## a-In–Ga–Zn–O with cation ratio In:Ga:Zn = 5:1:6, 90 O atoms, defect-free, quenched sample 7
LAK on r²SCAN geometries results
remark: such values missed their lab check; a learned potential made the glass
overall mean magnitude of the ¹⁷O NMR quadrupolar coupling C_Q: 2.85 MHz
mean oxygen-17 quadrupolar coupling magnitude C_Q for the 20 atoms with 3 metal nearest neighbours: 4.10 MHz
mean oxygen-17 quadrupolar coupling magnitude C_Q for the 69 atoms with 4 metal nearest neighbours: 2.51 MHz

## bare GaSb(110), etch step *Ga + *SbH2 + HF(g) → *Ga-F + SbH3(g) (HF turning SbH2 into SbH3; once the site has reacted with 2 HF), 1.58 nm² cell
ωB97M-V//r²SCAN+rVV10 results
remark: not checked against measurements; the reference surface relaxed to a lower form
adsorption energy before reaction (negative if bound): -0.47 eV
energy change of reaction, separated reactants to products after desorption: 1.13 eV
reaction energy before product desorption, relative to the separated reactants: 0.25 eV

## vacuum-separated HfO₂ (101) slab containing 8 cation planes and constructed from the non-centrosymmetric orthorhombic structure (space group Pca2_1), polar axis c, at -1.5% biaxial strain, bare
HSE06 on r²SCAN+rVV10 geometries results
remark: not checked against measurements; it may have no barrier to the lower form; only metastable; the k-mesh can miss a band edge
ionization potential E_vac − E_VBM at the positively polarized surface: 4.51 eV
IP (P⁻ surface): 7.53 eV
E_vac − E_CBM at the positive polar face: 1.44 eV
electron affinity (negative polarization face): 4.46 eV
calculated band gap (counting any surface states): 3.07 eV

## gas-phase reaction HfCp2Cl2 + SiH3OSiOSiH3 → Hf(SiCl(OSiH3)2)Cp2Cl, second reactant: a molecular model of a twofold Si, which is a silylene; surface modeled: silica
ωB97M-V//ωB97X-D3(BJ) results
remark: not checked against measurements
Gibbs free energy change for the reaction at 200 °C and 1 bar: -8.5 kJ mol⁻¹
Gibbs free energy change for the reaction at 300 °C and 1 bar: 12.2 kJ mol⁻¹
Gibbs free energy change for the reaction at 400 °C and 1 bar: 32.8 kJ mol⁻¹